Computed values

Compound & Space group & Method & Cell volume per atom [Å3/atom] \\
\hline
ZrNO₄ & P-1, No. 2 & r2SCAN+rVV10 & 12 \\
HgCd₂BeTe₄ & P2₁, No. 4 & r2SCAN+rVV10 & 31 \\